First-principles data

Q: What does PBEsol+D3(BJ) give for monoclinic Sr<sub>4</sub>GeTeI<sub>2</sub> in P2/m (uniaxially strained by +1.5% along [100])?
A: The strain energy is 0.863 meV/atom and the uniaxial stress (tension positive) is 0.610 GPa.

Q: What does SevenNet-0 (machine-learned potential) give for orthorhombic TaIr<sub>5</sub> in Cmmm (+1.5% biaxial strain in (001), no Poisson relaxation)?
A: The strain energy is 14.71 meV/atom and the average in-plane stress (tensile positive) is 10.17 GPa.

Q: What does DFT (PBEsol) give for monoclinic AlNbO<sub>4</sub> (uniaxially strained by -1.5% along [010])?
A: The strain energy is 2.337 meV/atom and the uniaxial stress (tension positive) is -4.241 GPa.

Q: What does r2SCAN meta-GGA give for rhombohedral CsKBrI in R3m (uniaxially strained by +2% along [0001])?
A: The strain energy is 0.598 meV/atom and the uniaxial stress (tension positive) is 0.212 GPa.

Q: What does PET-MAD-S 1.6+D3(BJ) (machine-learned potential) give for CaFe2O4-type SrIn<sub>2</sub>O<sub>4</sub> (-0.8% (001) biaxial strain)?
A: The strain energy is 1.361 meV/atom and the average in-plane stress (tensile positive) is -2.105 GPa.

Task: estimate the GAM result for rhombohedral CsOsF<sub>6</sub> in R-3 (uniaxially strained by +3% along [1-100]).
Answer: strain energy 1.400 meV/atom and uniaxial stress (tension positive) 0.585 GPa

Q: What does r2SCAN meta-GGA give for monoclinic Ca<sub>2</sub>SnF<sub>8</sub> in C2/m (shear strain of +0.75% between the [010] and [001] directions)?
A: The strain energy is 0.040 meV/atom and the shear stress is 0.120 GPa.

Q: What does DFT (PBEsol) give for InAlSb2 in P3m1 (-1.5% biaxial strain in the (0001) plane)?
A: The strain energy is 4.781 meV/atom and the average in-plane stress (tensile positive) is -1.635 GPa.

Task: estimate the SCC-DFTB (tight binding) result for hexagonal diamond Si (+1.5% (0001) biaxial strain).
Answer: strain energy 6.293 meV/atom and average in-plane stress (tensile positive) 3.234 GPa

Task: estimate the MACE-MPA-0 (machine-learned potential) result for trigonal In<sub>3</sub>BN<sub>3</sub>P in P3m1 (+2% biaxial strain in (11-20), no Poisson relaxation).
Answer: strain energy 8.409 meV/atom and average in-plane stress (tensile positive) 4.186 GPa

Q: What does r²SCAN+rVV10 give for 2H-MoTe<sub>2</sub> (-2% (0001) biaxial strain)?
A: The strain energy is 10.65 meV/atom and the average in-plane stress (tensile positive) is -3.300 GPa.

Q: What does vdW-DF-cx give for monoclinic SrZn<sub>2</sub>F<sub>6</sub> in C2/m (-2.4% (001) biaxial strain)?
A: The strain energy is 5.085 meV/atom and the average in-plane stress (tensile positive) is -2.336 GPa.

Task: estimate the optB88-vdW result for Nb2O2IBr3 in P1 (+2% uniaxial strain along [010]).
Answer: strain energy 2.757 meV/atom and uniaxial stress (tension positive) 1.814 GPa

Q: What does rev-vdW-DF2 give for Nb3Te2 in I4/mmm (+2% biaxial strain in the (001) plane) (remark: doubtful)?
A: The strain energy is 14.04 meV/atom.

Q: What does SCAN+rVV10 give for rhombohedral HfSe<sub>2</sub> in R-3m (+3% (0001) biaxial strain)?
A: The strain energy is 19.35 meV/atom and the average in-plane stress (tensile positive) is 3.942 GPa.

Q: What does DFT (PBEsol) give for scheelite CaWO<sub>4</sub> (shear strain of +0.75% between the [001] and [110] directions)?
A: The strain energy is 0.066 meV/atom and the shear stress is 0.220 GPa.